Simulation summary

Compound  Case  Functional  Remark  Result
non-crystalline In-Zn oxide of metal composition In:Zn = 2:1  O atom (bonded to 3 In at 2.11 to 2.20 Å), quenched structure 4, no defects  LAK on r²SCAN geometries  such values missed their lab check; a learned potential made the glass  C_Q(¹⁷O) -1.55 MHz
non-crystalline In-Ga oxide of metal composition In:Ga = 2:1  O atom (bonded to 1 In and 2 Ga; 2.58 Å from the defect) at interstitial H (charge -1; as H on metal; nearest metals Ga at 1.7 Å, In at 1.9 Å, In at 2.9 Å, In at 3.2 Å and Ga at 3.6 Å)  DFT-r2SCAN  such values missed their lab check; a learned potential made the glass; usually not the lowest form at this charge  C_Q(¹⁷O) 5.49 MHz; electric field gradient asymmetry parameter 0.41
non-crystalline In-Ga oxide of metal composition In:Ga = 1:5  O atom (bonded to 1 In and 3 Ga at 1.82 to 2.28 Å), quenched structure 7, no defects  r²SCAN with semicore states  such values missed their lab check; a learned potential made the glass; the sign means little, as η is near 1  C_Q(¹⁷O) 4.29 MHz
non-crystalline Ga-Zn oxide of metal composition Ga:Zn = 1:5  O atom (bonded to 1 Ga and 3 Zn; 3.32 Å from the defect) at an O vacancy (charge 0; the missing O was bonded to 4 Zn; nearest metals Zn at 1.6 Å, Zn at 1.7 Å, Zn at 1.7 Å, Zn at 2.0 Å and Zn at 3.1 Å)  HSE06 on r²SCAN geometries  such values missed their lab check; a learned potential made the glass  C_Q(¹⁷O) 3.37 MHz
non-crystalline In-Zn oxide of metal composition In:Zn = 1:5  O atom (bonded to 1 In and 3 Zn; to 1 In and 2 Zn without the defect; 2.95 Å from the defect) at an O vacancy holding two H (charge 0; as two H on metals; the missing O was bonded to 4 Zn; nearest metals Zn at 1.9 Å, Zn at 1.9 Å, Zn at 2.3 Å, Zn at 2.4 Å and Zn at 3.1 Å)  DFT-r2SCAN  such values missed their lab check; a learned potential made the glass  C_Q(¹⁷O) 3.86 MHz; electric field gradient asymmetry parameter 0.53
amorphous In-Ga-Zn-O (In:Ga:Zn = 4:1:1)  O atom (bonded to 3 In at 2.06 to 2.20 Å), quenched structure 5, no defects  r²SCAN with semicore states  such values missed their lab check; a learned potential made the glass  C_Q(¹⁷O) 5.00 MHz
amorphous In-Ga-Zn-O (In:Ga:Zn = 2:3:1)  O atom (bonded to 3 Ga; 2.73 Å from the defect) at an O vacancy (charge +2; the missing O was bonded to 1 In and 2 Ga; nearest metals Ga at 2.0 Å, In at 2.0 Å, Ga at 3.0 Å, Ga at 3.1 Å and Ga at 3.5 Å)  HSE06 on r²SCAN geometries  such values missed their lab check; a learned potential made the glass; the sign means little, as η is near 1  C_Q(¹⁷O) 2.87 MHz
non-crystalline Ga-Zn oxide of metal composition Ga:Zn = 1:1  O atom (bonded to 2 Ga and 2 Zn; 3.93 Å from the defect) at interstitial H (charge -1; as H on metal; nearest metals Zn at 1.6 Å, Zn at 1.8 Å, Ga at 3.1 Å, Ga at 3.2 Å and Zn at 3.3 Å)  HSE06 on r²SCAN geometries  such values missed their lab check; a learned potential made the glass; usually not the lowest form at this charge  C_Q(¹⁷O) 3.40 MHz
non-crystalline Ga-Zn oxide of metal composition Ga:Zn = 2:1  O atom (bonded to 2 Ga and 1 Zn at 1.83 to 1.94 Å), quenched structure 5, no defects  r²SCAN with semicore states  such values missed their lab check; a learned potential made the glass  C_Q(¹⁷O) 5.20 MHz
non-crystalline In-Zn oxide of metal composition In:Zn = 1:2  O atom (bonded to 2 In and 2 Zn; 3.25 Å from the defect) at an O vacancy (charge 0; the missing O was bonded to 2 In and 2 Zn; nearest metals Zn at 1.5 Å, Zn at 1.6 Å, In at 2.3 Å, In at 2.6 Å and Zn at 2.9 Å)  HSE06 on r²SCAN geometries  such values missed their lab check; a learned potential made the glass  C_Q(¹⁷O) -2.66 MHz
amorphous In-Ga-Zn-O (In:Ga:Zn = 2:1:3)  O atom (bonded to 4 Zn; 3.86 Å from the defect) at an O vacancy holding one H (charge +1; as H on metal; the missing O was bonded to 1 In, 1 Ga and 2 Zn; nearest metals Zn at 1.8 Å, Zn at 1.9 Å, In at 2.2 Å, Ga at 2.3 Å and Zn at 3.4 Å)  HSE06 on r²SCAN geometries  such values missed their lab check; a learned potential made the glass  C_Q(¹⁷O) 4.27 MHz
amorphous In-Ga-Zn-O (In:Ga:Zn = 1:3:6)  O atom (bonded to 1 In, 1 Ga and 1 Zn; 3.93 Å from the defect) at interstitial H (charge -1; as H on metal; nearest metals In at 1.8 Å, Zn at 1.9 Å, Zn at 2.5 Å, Zn at 3.0 Å and Zn at 3.0 Å)  LAK on r²SCAN geometries  such values missed their lab check; a learned potential made the glass; usually not the lowest form at this charge  C_Q(¹⁷O) 3.49 MHz
amorphous Ga-Zn oxide (Ga:Zn = 1:2)  O atom (bonded to 1 Ga and 2 Zn at 1.88 to 1.91 Å), defect-free, quenched sample 5  LAK on r²SCAN geometries  such values missed their lab check; a learned potential made the glass  C_Q(¹⁷O) 4.67 MHz
amorphous In-Ga-Zn oxide (In:Ga:Zn = 1:1:4)  O atom (bonded to 2 Ga and 1 Zn; 3.43 Å from the defect) at an O vacancy with one H 4.2 Å away (charge -1; as H on metal; the missing O was bonded to 4 Zn; the metals nearest to the vacant site are Zn at 1.5 Å, Zn at 1.7 Å, In at 2.1 Å, Zn at 2.7 Å and Zn at 3.3 Å)  LAK on r²SCAN geometries  such values missed their lab check; a learned potential made the glass; it may ionize in a larger cell; metals trap two of the electrons, and in HSE06 such forms are almost never as stable as charge +1  C_Q(¹⁷O) 4.62 MHz
amorphous In-Ga-Zn oxide (In:Ga:Zn = 1:4:1)  O atom (bonded to 1 In and 2 Ga; to 2 Ga and 1 Zn without the defect; 2.51 Å from the defect) at an O vacancy (charge +2; the missing O was bonded to 1 In and 2 Ga; nearest metals Ga at 2.1 Å, In at 2.1 Å, Ga at 2.6 Å, Ga at 3.0 Å and In at 3.5 Å)  HSE06 on r²SCAN geometries  such values missed their lab check; a learned potential made the glass  C_Q(¹⁷O) -4.15 MHz
non-crystalline In-Zn oxide of metal composition In:Zn = 1:3  O atom (bonded to 1 In and 3 Zn; 3.48 Å from the defect) at interstitial H (charge +1; as a hydroxyl; nearest metals Zn at 2.4 Å, In at 2.5 Å, Zn at 2.5 Å, In at 2.6 Å and Zn at 3.0 Å)  DFT-r2SCAN  such values missed their lab check; a learned potential made the glass  C_Q(¹⁷O) -1.62 MHz; electric field gradient asymmetry parameter 0.67
non-crystalline In-Zn oxide of metal composition In:Zn = 5:1  O atom (bonded to 3 In; 2.03 Å from the defect) at interstitial H (charge -1; as a hydroxyl; nearest metals In at 2.5 Å, In at 2.5 Å, In at 2.6 Å, In at 2.9 Å and In at 2.9 Å)  DFT-r2SCAN  such values missed their lab check; a learned potential made the glass; the structure isn't a minimum in HSE06; it may ionize in a larger cell; metals trap two of the electrons, and in HSE06 such forms are almost never as stable as charge +1; includes a lasting rearrangement of the glass  C_Q(¹⁷O) 5.26 MHz; electric field gradient asymmetry parameter 0.14
non-crystalline In-Ga oxide of metal composition In:Ga = 1:2  O atom (neighbours Ga at 1.80 Å (which has 4 O), In at 2.09 Å (5 O), In at 2.17 Å (6 O); 2.52 Å from the defect) at an O vacancy holding one H (charge -1; as H on metal; the missing O was bonded to 1 In and 3 Ga; nearest metals Ga at 1.4 Å, Ga at 2.0 Å, Ga at 2.3 Å, In at 3.1 Å and Ga at 3.3 Å)  HSE06 on r²SCAN geometries  such values missed their lab check; a learned potential made the glass; metals trap two of the electrons, and in HSE06 such forms are almost never as stable as charge +1  C_Q(¹⁷O) 4.67 MHz; electric field gradient asymmetry parameter 0.69
amorphous In-Ga-Zn-O (In:Ga:Zn = 3:1:1)  O atom (bonded to 4 In; 2.84 Å from the defect) at interstitial H (charge -1; as H on metal; nearest metals In at 1.8 Å, In at 2.2 Å, In at 2.8 Å, Ga at 3.6 Å and In at 3.6 Å)  LAK on r²SCAN geometries  such values missed their lab check; a learned potential made the glass; the structure isn't a minimum in HSE06; usually not the lowest form at this charge; includes a lasting rearrangement of the glass  C_Q(¹⁷O) 1.74 MHz
amorphous In-Ga-Zn-O (In:Ga:Zn = 10:1:1)  O atom (bonded to 3 In; 3.79 Å from the defect) at interstitial H (charge +1; as a hydroxyl; nearest metals In at 2.5 Å, In at 2.6 Å, In at 2.6 Å, In at 2.7 Å and In at 3.2 Å)  HSE06 on r²SCAN geometries  such values missed their lab check; a learned potential made the glass  C_Q(¹⁷O) 5.61 MHz
amorphous In-Ga-Zn-O (In:Ga:Zn = 1:3:2)  O atom (bonded to 1 Ga and 3 Zn; 2.91 Å from the defect) at an O vacancy holding two H (charge 0; as two H on metals; the missing O was bonded to 1 Ga and 3 Zn; nearest metals Zn at 1.7 Å, Zn at 2.0 Å, Ga at 2.3 Å, Zn at 2.9 Å and Ga at 3.2 Å)  HSE06 on r²SCAN geometries  such values missed their lab check; a learned potential made the glass; the sign means little, as η is near 1  C_Q(¹⁷O) 2.90 MHz
amorphous In-Ga-Zn-O (In:Ga:Zn = 2:1:1)  O atom (bonded to 2 In, 1 Ga and 1 Zn; 3.50 Å from the defect) at interstitial H (charge -1; as H on metal; nearest metals In at 1.8 Å, In at 2.1 Å, In at 2.8 Å, Ga at 3.1 Å and In at 3.2 Å)  DFT-r2SCAN  such values missed their lab check; a learned potential made the glass; usually not the lowest form at this charge  C_Q(¹⁷O) 1.69 MHz; electric field gradient asymmetry parameter 0.81
amorphous In-Ga-Zn-O (In:Ga:Zn = 1:2:1)  O atom (bonded to 2 In and 2 Ga at 1.88 to 2.30 Å), quenched structure 7, no defects  LAK on r²SCAN geometries  such values missed their lab check; a learned potential made the glass  C_Q(¹⁷O) -2.82 MHz
amorphous In-Ga-Zn-O (In:Ga:Zn = 2:1:2)  O atom (bonded to 3 In and 1 Zn; 2.52 Å from the defect) at interstitial H (charge -1; as H on metal; nearest metals In at 1.8 Å, In at 2.2 Å, Ga at 2.7 Å, Zn at 2.8 Å and Ga at 2.9 Å)  LAK on r²SCAN geometries  such values missed their lab check; a learned potential made the glass; usually not the lowest form at this charge; the sign means little, as η is near 1  C_Q(¹⁷O) -1.62 MHz
non-crystalline In-Ga oxide of metal composition In:Ga = 1:1  O atom (neighbours Ga at 1.98 Å (which has 5 O), In at 2.15 Å (6 O), In at 2.17 Å (6 O), In at 2.25 Å (5 O); 2.03 Å from the defect) at an O vacancy holding one H (charge +1; as H on metal; the missing O was bonded to 2 In and 2 Ga; nearest metals Ga at 1.6 Å, In at 2.2 Å, In at 2.3 Å, Ga at 2.6 Å and Ga at 3.6 Å)  LAK on r²SCAN geometries  such values missed their lab check; a learned potential made the glass  C_Q(¹⁷O) 2.59 MHz; electric field gradient asymmetry parameter 0.72
amorphous InGaZnO4 (cooled at 270 K/ps)  O atom (bonded to 1 In, 1 Ga and 2 Zn; 3.79 Å from the defect) at interstitial H (charge -1; as a hydroxyl; nearest metals In at 2.4 Å, In at 2.6 Å, Zn at 2.6 Å, Zn at 2.8 Å and Ga at 2.9 Å)  LAK on r²SCAN geometries  such values missed their lab check; a learned potential made the glass; it may ionize in a larger cell; metals trap two of the electrons, and in HSE06 such forms are almost never as stable as charge +1; includes a lasting rearrangement of the glass  C_Q(¹⁷O) 3.17 MHz
amorphous In-Ga-Zn oxide (In:Ga:Zn = 3:2:1)  O atom (bonded to 2 In, 1 Ga and 1 Zn; to 1 In, 1 Ga and 1 Zn without the defect; 2.73 Å from the defect) at an O vacancy (charge +2; the missing O was bonded to 1 In and 2 Ga; nearest metals Ga at 1.7 Å, In at 2.4 Å, Ga at 2.9 Å, Ga at 3.0 Å and In at 3.4 Å)  HSE06 on r²SCAN geometries  such values missed their lab check; a learned potential made the glass; includes a lasting rearrangement of the glass; the sign means little, as η is near 1  C_Q(¹⁷O) 4.89 MHz
non-crystalline In-Ga oxide of metal composition In:Ga = 3:1  O atom (bonded to 3 In and 1 Ga; 3.91 Å from the defect) at interstitial H (charge -1; as H on metal; nearest metals In at 1.9 Å, In at 1.9 Å, In at 2.4 Å, In at 3.1 Å and In at 3.2 Å)  DFT-r2SCAN  such values missed their lab check; a learned potential made the glass; usually not the lowest form at this charge  C_Q(¹⁷O) 2.00 MHz; electric field gradient asymmetry parameter 0.47